According to DD-PBE0 on HSE06 geometries, a Si-on-N antisite paired with a vacancy on the N sublattice in β-trisilicon tetranitride (space group P6₃/m) (charge +1, spin 1/2, on the N site with 3 Si at a mean 1.73 Å and the N site with 3 Si at a mean 1.74 Å, about C1 symmetry, nucleus: Si with 4 N at 1.72 to 1.73 Å, 2.9 Å from the atom with the most spin) (remark: the isotropic part lacks core polarization) has an isotropic ²⁹Si hyperfine coupling a of -24.8 MHz and an axial ²⁹Si hyperfine coupling b (A∥ = a + 2b) of -2.15 MHz. According to DD-PBE0, an interstitial O2 molecule in amorphous InGaZnO4 of low density (4.75 g/cm³) (at a site beside a void where it rests at charge 0 as a triplet O2 molecule, with O bonded to no metal, and O bonded to no metal) (remark: a learned potential made the glass; not checked against measurements, and a related check on crystals missed; one site in one model) has a transition level below conduction band (0/-2) of 0.86 eV, a transition level below conduction band (0/-1) of 1.00 eV and a transition level below conduction band (-1/-2) of 0.73 eV. At the PBE0-D3(BJ)/SMD//B3LYP-D4 level, Si–O bond cleavage in Si(OH)₂F-OSi(OH)₃ (a cluster model of SiO₂) by H₂O₂ in aqueous solution with the reagent's O–O bond left intact (3 additional explicit water molecules, 1 M etchant, associative mechanism) (remark: this method missed its lab check) shows a Gibbs energy of the product complex relative to the separated reactants (25 °C) of 39.7 kJ/mol. At the PBE0-D3(BJ)//ωB97X-D3(BJ) level, an intermediate in the gas-phase formation of ScHCl₂ and SiHCl₃ from ScCl₃ and SiH₂Cl₂ via ligand exchange (singlet state, old and new bonds both present) (remark: not checked against measurements) shows an enthalpy at 298 K relative to the separated reactants of 37.6 kJ/mol. According to r2SCAN with a full core hole, an O atom (neighbours Ga at 1.82 Å (which has 4 O), Ga at 1.85 Å (4 O), In at 2.07 Å (5 O); 2.33 Å from the defect) at an O vacancy (charge +2; the missing O was bonded to 2 In, 1 Ga and 1 Zn; nearest metals Ga at 2.0 Å, In at 2.1 Å, In at 2.5 Å, Zn at 2.6 Å and Zn at 3.2 Å) in amorphous multicomponent oxide with In, Ga and Zn cations in a mole ratio of 4:2:3 (1 eV broadening, energies calibrated against the measured ZnO peak) (remark: not checked against measurements; a learned potential made the glass) has a peak cross-section of the O K-edge absorption (the only peak) of 0.94 Mb. At the hybrid DFT (HSE06) level, substitutional Co in diamond cubic elemental silicon (charge 0, spin 1/2, about C3v symmetry, nucleus: Si with 4 Si at 2.34 to 2.36 Å, 3.91 Å from the atom with the most spin, mean of 3 alike) (remark: not fully relaxed; may be spin-contaminated; the isotropic part lacks core polarization) shows an isotropic ²⁹Si hyperfine coupling a of -19.5 MHz and an axial ²⁹Si hyperfine coupling b (A∥ = a + 2b) of -3.08 MHz. According to HSE06 on r2SCAN geometries, an O atom (neighbours Ga at 1.80 Å (which has 4 O), Zn at 1.91 Å (4 O), Zn at 2.00 Å (4 O); 2.57 Å from the defect) at interstitial H (charge 0; as H on metal; nearest metals Zn at 1.7 Å, Zn at 1.7 Å, Ga at 2.5 Å, Zn at 2.9 Å and In at 3.4 Å) in amorphous multicomponent oxide with In, Ga and Zn cations in a mole ratio of 1:3:6 (remark: a learned potential made the glass; the structure isn't a minimum in HSE06; this form is never the stable one in HSE06) has an isotropic ¹⁷O hyperfine coupling of -9.0 MHz, a principal ¹⁷O hyperfine value (smallest in size) of 6.3 MHz, a principal ¹⁷O hyperfine value (middle in size) of 6.4 MHz and a principal ¹⁷O hyperfine value (largest in size) of -39.8 MHz. At the vdW-DF2 level, Ti(OMe)4 adsorbed on bare Cu(111) (molecular adsorption, coverage 1.14 nm⁻²) (remark: the same calculation in r2SCAN+rVV10 missed its lab check; counts from the monomer, though the vapour can be largely dimers) shows an adsorption energy (negative if bound) of -0.62 eV. According to r2SCAN-D4//ωB97X-D3(BJ), the gas-phase dissociative electron attachment e⁻ + Si(vinyl)Cl → SiCl + C2H3⁻ (remark: not checked against measurements) has a thermochemical threshold energy at 0 K of 2.89 eV. According to RPBE//r2SCAN+rVV10, the reaction HfCl4 → HfCl3* + Cl* on clean CoSi₂(111) surface with Si-Co-Si trilayer termination (in-plane cell area 1.10 nm²) (remark: not checked against measurements) has a reaction energy (from the separated reactants to the adsorbed products) of 0.29 eV. According to transition-state theory on r2SCAN+rVV10, the reaction Cl* + H* → HCl(g) (recombinative desorption) at a threefold atom at the trench's edge and the dimer atom that it bears (Ga-Cl and As-H) on β2(2×4) reconstruction of otherwise bare GaAs(001) (in-plane supercell area 2.55 nm²) (remark: this method missed its lab check on barriers; the products lie above the transition state) has a log10 of the rate constant of crossing the barrier in s⁻¹ (400 °C) of 4.2, a log10 of the rate constant of crossing the barrier in s⁻¹ (550 °C) of 5.8 and a log10 of the rate constant of crossing the barrier in s⁻¹ (700 °C) of 7.0. According to r2SCAN-D4//ωB97X-D3(BJ), gaseous CF2I2 (name: difluorodiiodomethane) (remark: not checked against measurements) has an adiabatic ionization energy (the cation is rearranged) of 9.28 eV, a vertical electron affinity of 0.92 eV, an adiabatic electron affinity of 2.03 eV and an anion vertical detachment energy of 2.77 eV. At the LAK on r2SCAN geometries level, an O atom (bonded to 3 In and 1 Zn at 2.03 to 2.36 Å) in amorphous In-Zn oxide (In:Zn = 5:1) (defect-free, quenched sample 1) (remark: such values missed their lab check; a learned potential made the glass) shows a quadrupole coupling C_Q of ¹⁷O of 1.91 MHz. At the PBE0-D3(BJ) on r2SCAN+rVV10 geometries level, the reaction Si-O + HCl → Si-Cl + H-O of one molecule with one Si-O bond in p-OSG (SiCOH) with 2 CH3 per 3 Si (cell composition Si₂₇C₁₈O₄₅H₅₄) (lowest located in a site search for this bond type) (remark: the same calculation in r2SCAN+rVV10 missed its lab check on reaction energies; the glass is a bond-switching model) shows a reaction energy (from the free gas and the empty glass, negative if favourable) of -0.25 eV. According to scalar-relativistic CCSD(T), the K–Fe pair (neutral atoms, isolated) (lowest-lying state found, central collision (b = 0), energy in the centre-of-mass frame) (remark: not checked against measurements) has a distance of closest approach (at 1 eV) of 2.121 Å, a distance of closest approach (at 3 eV) of 1.805 Å, a distance of closest approach (at 10 eV) of 1.469 Å, a distance of closest approach (at 30 eV) of 1.192 Å, a distance of closest approach (at 100 eV) of 0.909 Å and a distance of closest approach (at 300 eV) of 0.694 Å. At the r2SCAN+rVV10 on rev-vdW-DF2 geometries level, one Y atom on free-standing pristine monolayer 1H-TaS2 (remark: this method missed its lab check; noisy, as this method makes the sheet falsely magnetic) shows a binding energy (at its deepest site, against the free atom, positive if bound) of 6.52 eV and an energy relative to the free atom (at the transition state for passing through) of -2.43 eV. At the r2SCAN+rVV10 level, Pca2₁ ZrO₂ with 3.12% Mg on cation sites, compensated by vacancies on 1.56% of O sites ((111) film with εxx = εyy = +1% in the film plane, one quasirandom Zr₃₁MgO₆₃ supercell, monodomain, index 1 for the long axis, index 3 for the polarization direction relative to fluorite) (remark: not checked against measurements) shows an elastic constant C11 of 318 GPa, an elastic constant C22 of 368 GPa, an elastic constant C33 of 370 GPa, an elastic constant C23 of 118 GPa, an elastic constant C13 of 92 GPa and an elastic constant C12 of 118 GPa. At the ωB97M-V//ωB97X-D3(BJ) level, gaseous SnS (name: tin monosulfide) shows a ground-state spin multiplicity of 1. According to RPBE, Sc-decorated Σ7 (213̄0)[0001] STGB of HCP Ru (1.64 solute atoms/nm²) (remark: the same calculation in r2SCAN missed its lab check) has a segregation energy from its most stable site in bulk Ru (negative if bound) (most stable site) of -1.97 eV. At the rev-vdW-DF2//r2SCAN+rVV10 level, the reaction Ru(EtCp)2 → C14H17Ru* + H* (by C-H scission, on the surface's metal atoms; Ru(EtCp)2 = bis(ethylcyclopentadienyl)ruthenium) at a full inhibitor layer of trimethoxy(propyl)silane (bound by Si(nPr)(OMe)3 → SiC5H13O2* + CH3O*; 1.7 per nm²) on bare TiN(100) (1.78 nm² cell) (remark: not checked against measurements; from a constrained structure, not a true saddle; its electronic state is in doubt; other bonds change too) shows an activation barrier (from the adsorbed state) of 2.34 eV. According to r2SCAN+rVV10, the etch step (*O)3Hf(OH) + HF(g) → (*O)3HfF + H2O(g) (HF replacing OH; Hf in place of the reacting Si atom) on α-cristobalite SiO2(101) with 4.9 single silanols per nm² (1.63 nm² cell) (remark: the saddle covers only a later part of the step) has a zero-point correction to the activation barrier (from the start of the path) of -0.02 eV and a zero-point correction to the transition-state energy (relative to the separated reactants) of 0.13 eV. According to DFT-PBEsol, MgAl₂ (space group I4₁/amd) (remark: not checked against measurements) has a Fermi surface area summed over both spins of 41.2 Å⁻², a mean Fermi velocity of 12.0 ×10⁵ m/s and a density of states at the Fermi level of 0.409 states/(eV atom). At the RPBE level, ruthenium substituted for molybdenum at the (112)[11̄0] symmetrical tilt grain boundary in C11b-structured MoSi₂ (A = 0.82 nm² per solute) (remark: not checked against measurements) shows a segregation energy from a substitutional site in bulk MoSi2 (negative if bound) (most stable site) of -0.39 eV. At the ωB97M-V//ωB97X-D3(BJ) level, the gas-phase dissociation MgH(tBu)⁻ → MgH + tBu⁻ (remark: not checked against measurements) shows a dissociation energy at 0 K of 2.37 eV.